Simulation summary

At the r2SCAN+rVV10 level, one NH3 molecule in vitreous SiO$_{2}$ (single-cell bottleneck in a ring containing 9 silicon and 9 oxygen atoms, center-to-nearest-atom distance 1.99 Å in the pristine glass, closest approach 2.14 Å between H and O) (remark: not checked against measurements; a learned potential made the glass; a lower path may be missing) shows an activation energy for permeation, from the gas phase to the top of the easiest path through the glass of 0.15 eV, a bottleneck energy of the easiest diffusion path through the glass, relative to the most stable site of 0.78 eV and a permeation-barrier zero-point correction ΔE$_{ZPE}$ of 0.13 eV.